Computed values

* MgAg2TiSe4 [I-4]: DFT-LDA calculated widest gap in the density of states around E_F 0.991 eV, calculated ε(lowest unoccupied) − ε(highest occupied) 0.991 eV